DFT results

| compound | symmetry | system | functional | RPA energy release (−ΔE) for the H2 uptake reaction [eV per molecule] |
|---|---|---|---|---|
| orthorhombic Ni3Sc4Si | Pmm2, No. 25 | - | the RPA on a reaction (on r²SCAN's orbitals) | 1.97 |
| Nb3Ir | Pm-3n | - | RPA, on the same equation | 0.34 |
| Zr7Ni3 | P63mc | - | the RPA on a reaction (on r²SCAN's orbitals) | 1.86 |
| Cu3Au-type Ir3Zr | - | - | the RPA on a reaction (on r²SCAN's orbitals) | 0.00 |
| tetragonal ZnRu3Zr8 | P422, No. 89 | reaction: uptake_H2 | the RPA on a reaction (on r²SCAN's orbitals) | 2.47 |